| Compound | Case | Theory | Remark | Result |
|---|---|---|---|---|
| Si(111) whose top-layer Si atoms each carry one H | etch step (*Si)2SiF2 + HCl(g) → (*Si)SiClF2 + *SiH (HCl breaking the Si-Si back bond; once the site has reacted with 1 HF), 1.15 nm² cell | HSE06-D3(BJ)//r2SCAN+rVV10 | r2SCAN+rVV10 missed its lab check on barriers | activation barrier (from the adsorbed state) 1.56 eV; transition-state energy (relative to the separated reactants) 1.33 eV; reverse barrier 1.95 eV |
| α-cristobalite SiO2(101) surface with a single-silanol density of 4.9 nm⁻² | reaction O-H* + MgCp2 → O-Mg(C5H5)* + CpH (first ligand exchange), 1.63 nm² cell | HSE06-D3(BJ)//r2SCAN+rVV10 | r2SCAN+rVV10 missed its lab check on barriers | activation barrier (from the adsorbed state) 0.42 eV; transition-state energy (relative to the separated reactants) -0.50 eV; reverse barrier (from the adsorbed products) 0.56 eV; overall barrier (largest rise from any state to a later one, desorption included) 0.64 eV |
| non-crystalline Si3N4 with 4.3 surface NH2 and 4.3 surface NH per square nanometer | reaction C2H3O2* + H2O → AcOH + OH* at a full inhibitor layer of acetic acid (bound by AcOH + NH2* → C2H3O2* + NH3; 4.3 per nm²), 1.16 nm² cell | r2SCAN+rVV10 | this method missed its lab check on layers' densities and losses; its edge-sharing tetrahedra may be unusually reactive; one patch of a glass that a learned potential made; the saddle covers only part of the step; the slab has a lower form; the top comes before the co-reactant splits | activation barrier (from the adsorbed state) 0.91 eV; transition-state energy (relative to the separated reactants) 0.27 eV |
| clean TiSi2(001) with the C54 structure | reaction SiMe2(NMe2)2 → C6H17N2Si* + H* (by C-H scission; SiMe2(NMe2)2 = bis(dimethylamino)dimethylsilane), 1.57 nm² cell | optB88-vdW//r2SCAN+rVV10 | r2SCAN+rVV10 missed its lab check on barriers; the slab has a lower form | activation barrier (from the adsorbed state) 0.93 eV; transition-state energy (relative to the separated reactants) -0.38 eV |